Simulation summary

compound	space group	functional	remark	highest zone-center phonon frequency [cm⁻¹]
monoclinic LiAsSe2	#12	PBEsol	without LO-TO splitting	263
Sn2GeSi	P3m1	PET-OMat-S (machine-learned potential)	without LO-TO splitting	305
InGaS3	Cc	PET-OMAD-S (machine-learned potential)	without LO-TO splitting	381
WTiIr2O8	Immm	PBEsol	without LO-TO splitting	745
Cu2InAlO4	C2/m	SevenNet-l3i5 (machine-learned potential)	without LO-TO splitting	699
trigonal InAlNSb	#156	PBEsol	without LO-TO splitting	650
rhombohedral Hg5SSe2Te2	#160	PET-MAD-S 1.6 (machine-learned potential)	without LO-TO splitting	246
trigonal VGaSb	#151	PET-OMat-S (machine-learned potential)	without LO-TO splitting	245
monoclinic HfTi2NbN4	#12	PET-OMat-S (machine-learned potential)	without LO-TO splitting	562
trigonal TiMoN2	#164	PBEsol	without LO-TO splitting	624
monoclinic PdNi	#12	MACE-MPA-0 (machine-learned potential)	without LO-TO splitting	241
TiVSi2	Cmmm	PBEsol	without LO-TO splitting	396
orthorhombic WIrO4	#65	PET-MAD-S 1.6 (machine-learned potential)	without LO-TO splitting	730
orthorhombic Fe3CoPdNi	#38	SevenNet-l3i5 (machine-learned potential)	without LO-TO splitting	286
monoclinic AgAl5	#10	LDA	without LO-TO splitting	316
monoclinic VWSi4	#12	PBEsol	without LO-TO splitting	430
monoclinic ScCu3In2O6	#12	PBEsol	without LO-TO splitting	665
hexagonal Ta2AsP	#187	PET-MAD-S 1.6 (machine-learned potential)	without LO-TO splitting	388
ScInN2	C2/m	PBE	without LO-TO splitting	566
trigonal ScInAl2O6	#164	PBEsol	without LO-TO splitting	774
orthorhombic ScTaGaAl	#25	MACE-MPA-0 (machine-learned potential)	without LO-TO splitting	273
hexagonal WSiC2	#186	PBEsol	without LO-TO splitting	778
orthorhombic HfWO4	#65	PET-OMAD-S (machine-learned potential)	without LO-TO splitting	721
tetragonal CoPtNi	#107	PET-OMat-S (machine-learned potential)	without LO-TO splitting	257